Computed values

formula & space group & theory & remark & result \\
\hline
BaCrS$_2$ & P4/nmm & hybrid DFT (HSE06) & - & calculated energy band gap 1.15 eV \\
Y$_4$Ag$_3$In$_2$ & C2/m & DFT (r2SCAN) & - & mean atoms-in-molecules (AIM) charge on Y 1.52 e; mean atoms-in-molecules (AIM) charge on Ag -1.24 e; mean atoms-in-molecules (AIM) charge on In -1.18 e \\
Ce$_2$Fe$_{12}$Co$_5$ & R$\bar{3}$m & DFT (r2SCAN) & - & net magnetization 1.99 Bohr magnetons per atom \\
barium magnesium tetrafluoride (BaMgF$_4$) & Cmcm & DFT (r2SCAN) & - & m$_e$* (DOS) 0.51 m_e; effective DOS N$_c$ (T = 300 K) 9.3e+18 per cm³; energy offset of the second conduction band from the first 0.99 eV; hole effective mass m$_h$* 8.1 m_e; m$_{dh}$* 18 m_e; VB effective density of states at 300 K 1.9e+21 per cm³ \\
NiB$_2$S$_4$O$_{16}$ & C2/c & r2SCAN+U & - & nickel site moment 1.76 μB \\
BaPbSi$_2$O$_6$ & Cmcm & DFT (r2SCAN) & - & incompressibility 68 GPa \\
Ca$_3$Au$_2$Al$_7$ & R$\bar{3}$m & DFT (r2SCAN) & - & optical dielectric constant (real part, 633 nm) -8.3; ε$_2$ at 633 nm 20 \\
SrAg$_3$Sn & Cm & DFT (r2SCAN) & - & calculated energy band gap 0.00 eV \\
Ba$_2$GdNpO$_6$ & Fm$\bar{3}$m & r2SCAN+U & - & neptunium 6d occupation number per atom 1.6; occupied Np 6d band center relative to the valence band maximum -4.30 eV; neptunium 5f occupation number per atom 3.6; occupied Np 5f band center relative to the valence band maximum -1.93 eV; oxygen 2p occupation number per atom 4.9; occupied O 2p band center relative to the valence band maximum -3.26 eV \\
MnRh$_5$ & Amm2 & DFT (r2SCAN) & - & formation energy per atom -0.11 eV/atom \\
Cr3S4-type FeTi$_2$S$_4$ & C2/m & hybrid DFT (HSE06) & - & calculated minimum vertical gap between the valence and conduction bands 0.79 eV \\
Cs$_3$NaU$_3$S$_8$ & R$\bar{3}$m & r2SCAN+rVV10 & - & cesium 5p occupation number per atom 6.0; occupied Cs 5p band center relative to the valence band maximum -9.35 eV; uranium 6d occupation number per atom 2.3; uranium 5f occupation number per atom 2.9; occupied U 5f band center relative to the valence band maximum -0.96 eV; sulfur 3p occupation number per atom 4.7 \\
V$_5$Mn$_3$ & P4/mmm & DFT (r2SCAN) & - & optical dielectric constant (real part, 633 nm) 5.0; ε$_2$ at 633 nm 26 \\
Sc$_3$Pt$_2$Au & P4/mmm & DFT (r2SCAN) & - & resistivity–mean free path product along the worst axis 11.5 ×10⁻¹⁶ Ω m² \\
Mn$_2$(SO$_4$)(OH)$_2$ & C2/c & hybrid DFT (HSE06) & - & calculated minimum vertical gap between the valence and conduction bands 4.95 eV \\
NiBi3Te & P21/m & r2SCAN+rVV10 & - & avg. Bader vol. (Ni) 13.7 Å3; avg. Bader vol. (Bi) 29.1 Å3; avg. Bader vol. (Te) 39.5 Å3 \\
WPt9Cu2 & P4/mmm & DFT (r2SCAN) & - & density of states at the Fermi level 0.94 per eV per atom \\
Ti6IrGa5 & Immm & DFT (r2SCAN) & - & mean atoms-in-molecules (AIM) charge on Ti 1.06 e; mean atoms-in-molecules (AIM) charge on Ir -2.06 e; mean atoms-in-molecules (AIM) charge on Ga -0.86 e \\
C21H16Cl2O & C2/c & r2SCAN+rVV10 & - & volume 10.0 Å³/atom \\
BiCuS & Pnma & DFT (r2SCAN) & - & CIE 1976 lightness 72; CIE a* 0.00; CIELAB b* (+ yellow, − blue) -1; C*$_{ab}$ 1 \\
CuPtSe4 & C2/m & r2SCAN+rVV10 & - & hyperbolic spectral bandwidth Δ(ħω) 0.00 eV; mean imaginary dielectric constant ε₂ due to interband transitions at wavelengths of 800 to 2500 nm 44 \\
bismuth oxysulphide (Bi$_2$O$_2$S) & Pnnm & DFT (r2SCAN) & - & avg. Bader vol. (Bi) 18.8 Å3; avg. Bader vol. (O) 12.4 Å3; avg. Bader vol. (S) 27.8 Å3 \\
BaMgAg2Zn & Imm2 & DFT (r2SCAN) & - & plasma frequency 4.66 eV; rms band velocity at the Fermi level 7.14 ×10⁵ m/s; bulk resistivity × electron mean free path 16.7 ×10⁻¹⁶ Ω m²; minimum plasma frequency 4.42 eV; max. plasma freq. 4.81 eV; figure of merit ρλ along the optimal transport axis 15.2 ×10⁻¹⁶ Ω m² \\
Ba(O$_2$)F & Cm & DFT (r2SCAN) & - & incompressibility 30 GPa \\
KAg2AsBr6 & R3 & r2SCAN+rVV10 & - & formation energy per atom -0.71 eV/atom \\
K$_4$MnO$_4$ & P$\bar{1}$ & r2SCAN+U & - & m$_e$* at 2° from a 2.9 m_e; effective mass of electrons (18° from the normal to the a–c plane) 3.8 m_e; conduction-band effective mass at 13° from the normal to the (001) plane 12 m_e \\
TlAc$_2$InO$_6$ & P2$_1$/c & DFT (r2SCAN) & - & calculated energy band gap 1.84 eV \\
Na$_2$Cu$_2$ZrS$_4$ & C2/m & hybrid DFT (HSE06) & - & calculated minimum vertical gap between the valence and conduction bands 0.73 eV; calculated SOC-corrected band gap 0.73 eV; calculated direct band gap with SOC 0.73 eV \\
La$_6$As$_5$S & C2/m & r2SCAN+rVV10 & - & shear modulus of elasticity 45.0 GPa; Young's modulus (Y) 112 GPa; negative ratio of transverse to axial strain 0.25; ρ 5.97 g/cm3; inverse volume compressibility 74.3 GPa; universal anisotropy index A^U 0.93 \\
zirconium diantimonide (ZrSb$_2$) & I4/mcm & DFT (r2SCAN) & - & CIE 1976 lightness 79; CIE a* -4; CIELAB b* (+ yellow, − blue) 3; C*$_{ab}$ 5 \\
Pd$_8$SnP$_2$ & C2/m & DFT (r2SCAN) & metallic, and in good metals electrons carry most of the heat & B/G 4.36; P-wave velocity V$_P$ 4.63 km/s; transverse sound velocity 1.94 km/s; average sound speed v$_{avg}$ 2.20 km/s; Debye characteristic temperature 263 K; lower limit of lattice thermal conductivity 0.77 W/m-K \\
Y$_7$Au$_2$S$_2$ & Imm2 & DFT (r2SCAN) & - & density of states at the Fermi energy including spin-orbit interaction 0.52 per eV per atom \\